First-principles data

Task: estimate the GGA-PBEsol result for cubic perovskite CsCaF3 in Pm-3m (+3.38% shear strain between [110] and [001]) (remark: without LO-TO splitting).
Answer: highest zone-center phonon 370 cm⁻¹